formula; space group; functional; result
CsRbCu2F8; #82; r²SCAN; ΔE(VB1–VB2) 0.00 eV
Ca2InBi6; #12; r2SCAN+rVV10; "elastic stiffness constant C11 47.5 GPa; elastic stiffness constant C12 22.5 GPa; elastic stiffness constant C13 26.9 GPa; elastic stiffness constant C22 64.7 GPa; elastic stiffness constant C23 39.4 GPa; elastic stiffness constant C33 68.3 GPa"
C10H10BiN11; Cmc21; r2SCAN+rVV10; "electron effective mass along [001] 4.7 m0; electron mass parallel to the b-axis 8.1 m0; electron effective mass along [100] 48 m0"
CaCoZn; #8; r²SCAN; atomic volume 18.8 A^3/atom
La4Pb3; #220; r²SCAN; NN La–Pb separation 3.28 angstrom
FeRh5Zn4; P4/mmm; r²SCAN; "3d-projected local density of states at the Fermi level per eV per iron atom 0.16; 4d-projected local density of states at the Fermi level per eV per rhodium atom 0.49; 3d-projected local density of states at the Fermi level per eV per zinc atom 0.019"
NiPtAl2; #123; r²SCAN; "average atomic basin volume of nickel from Bader analysis 15.9 Å3; average atomic basin volume of platinum from Bader analysis 25.7 Å3; average atomic basin volume of aluminum from Bader analysis 5.6 Å3"
Sc3CuSi2; #62; r²SCAN; "⟨q_Bader⟩(Sc) 1.51 e; ⟨q_Bader⟩(Cu) -1.08 e; ⟨q_Bader⟩(Si) -1.72 e"
VBSe3; #148; r2SCAN+rVV10; D(EF) 0.47 per eV per atom
Sc8RuCu2; #12; r²SCAN; "⟨q_Bader⟩(Sc) 1.23 e; ⟨q_Bader⟩(Ru) -3.98 e; ⟨q_Bader⟩(Cu) -2.93 e"
YRuRhGa2; #119; r²SCAN; "⟨q_Bader⟩(Y) 1.83 e; ⟨q_Bader⟩(Ru) -0.88 e; ⟨q_Bader⟩(Rh) -0.96 e; ⟨q_Bader⟩(Ga) 0.00 e"
Ca3Ni6GaB2; #166; r²SCAN; "bare conduction-electron plasma energy Ep 3.37 eV; smallest principal Drude plasma energy ħω_p 2.72 eV; lowest plasmon energy 10.96 eV; −ε1/ε2 at 633 nm 0.38; absorptance averaged over the solar spectrum in the opaque limit 41 %; T_lum (film thickness 10 nm) 36 %"
Ca2PbMgTe4; #10; r2SCAN+rVV10; formation enthalpy -1.29 eV atom⁻¹
Li3TbHo2Se6; #12; r²SCAN; "Tb 5d orbital occupancy per atom 1.9; Ho 5d orbital occupancy per atom 1.8; Se 4p orbital occupancy per atom 4.9; Se 4p-band center vs. VBM (occupied states) -1.89 eV"
CrNi2Si3; #26; r²SCAN; formation enthalpy -0.35 eV atom⁻¹
K3OBr; P4/mbm; r2SCAN+rVV10; atomic volume 27.3 A^3/atom